DFT results

Crystal	System	Theory	Remark	Threshold Xe ion energy for any lasting displacement damage [eV]	Knock-on threshold E$_{th}$ (incident electron energy, any stable defect) [keV]
InGaZnO$_{4}$	recoiling O atom, layered Ga/Zn-ordered phase, axes b < a < c, first shell 2 Ga and 2 Zn, N = 182, 0 K, initial velocity along [0.39 -1 -0.17], 62° from the nearest neighbour bond, O atom 4.2 Å along the track at 0.5 Å impact parameter	r²SCAN molecular dynamics	this method missed its lab check in oxides; may be off, as a trajectory didn't conserve energy well; may depend on the k-points and the cell's size; from the kinematics of one head-on collision with a free atom	35.4	91.7